DFT results

We ran DFT-r2SCAN on UCoP2 in P4/nmm and found that its volume-specific absorption cross-section σ$_{abs}$/V of a small sphere in H₂O (400–700 nm) is 14 μm²/μm³ and its volume-specific absorption cross-section σ$_{abs}$/V of a small sphere in H₂O (700–1350 nm) is 5.1 μm²/μm³. We ran DFT-r2SCAN on the Ho-Ni-Ga compound HoNiGa in Pnma, No. 62 and found that its volume-specific absorption cross-section σ$_{abs}$/V of a small sphere in H₂O (400–700 nm) is 19 μm²/μm³ and its volume-specific absorption cross-section σ$_{abs}$/V of a small sphere in H₂O (700–1350 nm) is 5.8 μm²/μm³. We ran DFT-r2SCAN on the Sc-Ti-Co compound ScTiCo$_{4}$ in F$\bar{4}$3m, No. 216 and found that its volume-specific absorption cross-section σ$_{abs}$/V of a small sphere in H₂O (400–700 nm) is 12 μm²/μm³ and its volume-specific absorption cross-section σ$_{abs}$/V of a small sphere in H₂O (700–1350 nm) is 3.6 μm²/μm³. When the Tm-Rh-Sn compound TmRhSn in P$\bar{6}$2m, No. 189 is calculated with DFT-r2SCAN, the volume-specific absorption cross-section σ$_{abs}$/V of a small sphere in H₂O (400–700 nm) is 12 μm²/μm³ and the volume-specific absorption cross-section σ$_{abs}$/V of a small sphere in H₂O (700–1350 nm) is 6.2 μm²/μm³. We ran DFT-r2SCAN on the Ta-Ru compound TaRu in Pmma, No. 51 and found that its volume-specific absorption cross-section σ$_{abs}$/V of a small sphere in H₂O (400–700 nm) is 8.1 μm²/μm³ and its volume-specific absorption cross-section σ$_{abs}$/V of a small sphere in H₂O (700–1350 nm) is 3.5 μm²/μm³. We ran DFT-r2SCAN on the La-Ag-Al compound La$_{2}$Ag$_{3}$Al$_{5}$ in P$\bar{4}$m2, No. 115 and found that its volume-specific absorption cross-section σ$_{abs}$/V of a small sphere in H₂O (400–700 nm) is 16 μm²/μm³ and its volume-specific absorption cross-section σ$_{abs}$/V of a small sphere in H₂O (700–1350 nm) is 4.9 μm²/μm³. When the La-Mg-Ni compound La$_{2}$MgNi$_{2}$ in Cmmm, No. 65 is calculated with DFT-r2SCAN, the volume-specific absorption cross-section σ$_{abs}$/V of a small sphere in H₂O (400–700 nm) is 20 μm²/μm³ and the volume-specific absorption cross-section σ$_{abs}$/V of a small sphere in H₂O (700–1350 nm) is 5.0 μm²/μm³. When Sr2PtSn3 in Cm is calculated with DFT-r2SCAN, the volume-specific absorption cross-section σ$_{abs}$/V of a small sphere in H₂O (400–700 nm) is 14 μm²/μm³ and the volume-specific absorption cross-section σ$_{abs}$/V of a small sphere in H₂O (700–1350 nm) is 5.2 μm²/μm³. We ran DFT-r2SCAN on the Rh-Pt-Cu compound Rh$_{2}$Pt$_{2}$Cu in C2/m, No. 12 and found that its volume-specific absorption cross-section σ$_{abs}$/V of a small sphere in H₂O (400–700 nm) is 9.0 μm²/μm³ and its volume-specific absorption cross-section σ$_{abs}$/V of a small sphere in H₂O (700–1350 nm) is 1.6 μm²/μm³. We ran DFT-r2SCAN on the Ba-Pd-Cu compound Ba$_{2}$PdCu$_{3}$ in Fmmm, No. 69 and found that its volume-specific absorption cross-section σ$_{abs}$/V of a small sphere in H₂O (400–700 nm) is 20 μm²/μm³ and its volume-specific absorption cross-section σ$_{abs}$/V of a small sphere in H₂O (700–1350 nm) is 7.8 μm²/μm³. We ran DFT-r2SCAN on the Ni-Rh-Ir compound NiRh$_{6}$Ir$_{5}$ in Cmmm, No. 65 and found that its volume-specific absorption cross-section σ$_{abs}$/V of a small sphere in H₂O (400–700 nm) is 6.6 μm²/μm³ and its volume-specific absorption cross-section σ$_{abs}$/V of a small sphere in H₂O (700–1350 nm) is 1.6 μm²/μm³. When Zr2TaZn in Pmmm is calculated with DFT-r2SCAN, the volume-specific absorption cross-section σ$_{abs}$/V of a small sphere in H₂O (400–700 nm) is 14 μm²/μm³ and the volume-specific absorption cross-section σ$_{abs}$/V of a small sphere in H₂O (700–1350 nm) is 4.3 μm²/μm³. We ran DFT-r2SCAN on the Rh-Pd-Al compound RhPd$_{2}$Al$_{3}$ in P4/mmm, No. 123 and found that its volume-specific absorption cross-section σ$_{abs}$/V of a small sphere in H₂O (400–700 nm) is 29 μm²/μm³ and its volume-specific absorption cross-section σ$_{abs}$/V of a small sphere in H₂O (700–1350 nm) is 5.1 μm²/μm³. When the hafnium titanium silicide Hf$_{5}$Ti$_{5}$Si$_{6}$ in Amm2, No. 38 is calculated with DFT-r2SCAN, the volume-specific absorption cross-section σ$_{abs}$/V of a small sphere in H₂O (400–700 nm) is 13 μm²/μm³ and the volume-specific absorption cross-section σ$_{abs}$/V of a small sphere in H₂O (700–1350 nm) is 4.5 μm²/μm³. When the Hf-Rh-Cu compound Hf$_{5}$Rh$_{4}$Cu in P4/mmm, No. 123 is calculated with DFT-r2SCAN, the volume-specific absorption cross-section σ$_{abs}$/V of a small sphere in H₂O (400–700 nm) is 23 μm²/μm³ and the volume-specific absorption cross-section σ$_{abs}$/V of a small sphere in H₂O (700–1350 nm) is 5.0 μm²/μm³. We ran DFT-r2SCAN on the Zr-Au compound Zr$_{2}$Au in C2/m, No. 12 and found that its volume-specific absorption cross-section σ$_{abs}$/V of a small sphere in H₂O (400–700 nm) is 13 μm²/μm³ and its volume-specific absorption cross-section σ$_{abs}$/V of a small sphere in H₂O (700–1350 nm) is 4.2 μm²/μm³. When the titanium palladium antimonide Ti$_{2}$Pd$_{8}$Sb in C2/m, No. 12 is calculated with DFT-r2SCAN, the volume-specific absorption cross-section σ$_{abs}$/V of a small sphere in H₂O (400–700 nm) is 12 μm²/μm³ and the volume-specific absorption cross-section σ$_{abs}$/V of a small sphere in H₂O (700–1350 nm) is 4.7 μm²/μm³. When AgSn2Bi in P4/mmm is calculated with r²SCAN+rVV10, the volume-specific absorption cross-section σ$_{abs}$/V of a small sphere in H₂O (400–700 nm) is 8.1 μm²/μm³ and the volume-specific absorption cross-section σ$_{abs}$/V of a small sphere in H₂O (700–1350 nm) is 1.8 μm²/μm³. We ran DFT-r2SCAN on the Mg-Pd-Zn compound Mg$_{5}$Pd$_{4}$Zn$_{4}$ in I4/m, No. 87 and found that its volume-specific absorption cross-section σ$_{abs}$/V of a small sphere in H₂O (400–700 nm) is 20 μm²/μm³ and its volume-specific absorption cross-section σ$_{abs}$/V of a small sphere in H₂O (700–1350 nm) is 2.5 μm²/μm³. When the Ag-Au compound Ag$_{8}$Au$_{3}$ in C2/m, No. 12 is calculated with DFT-r2SCAN, the volume-specific absorption cross-section σ$_{abs}$/V of a small sphere in H₂O (400–700 nm) is 47 μm²/μm³ and the volume-specific absorption cross-section σ$_{abs}$/V of a small sphere in H₂O (700–1350 nm) is 0.69 μm²/μm³. We ran DFT-r2SCAN on the Hf-Be compound HfBe$_{2}$ in P6/mmm, No. 191 and found that its volume-specific absorption cross-section σ$_{abs}$/V of a small sphere in H₂O (400–700 nm) is 28 μm²/μm³ and its volume-specific absorption cross-section σ$_{abs}$/V of a small sphere in H₂O (700–1350 nm) is 5.4 μm²/μm³. We ran DFT-r2SCAN on the Ca-Ir-Zn-In compound Ca$_{2}$Ir$_{2}$Zn$_{3}$In in Cm, No. 8 and found that its volume-specific absorption cross-section σ$_{abs}$/V of a small sphere in H₂O (400–700 nm) is 17 μm²/μm³ and its volume-specific absorption cross-section σ$_{abs}$/V of a small sphere in H₂O (700–1350 nm) is 5.4 μm²/μm³. We ran DFT-r2SCAN on delta-TiH$_{2}$ in Fm$\bar{3}$m, No. 225 and found that its volume-specific absorption cross-section σ$_{abs}$/V of a small sphere in H₂O (400–700 nm) is 19 μm²/μm³ and its volume-specific absorption cross-section σ$_{abs}$/V of a small sphere in H₂O (700–1350 nm) is 5.2 μm²/μm³. When the palladium hafnium antimonide Pd$_{2}$HfSb in P4/mmm, No. 123 is calculated with DFT-r2SCAN, the volume-specific absorption cross-section σ$_{abs}$/V of a small sphere in H₂O (400–700 nm) is 13 μm²/μm³ and the volume-specific absorption cross-section σ$_{abs}$/V of a small sphere in H₂O (700–1350 nm) is 4.6 μm²/μm³.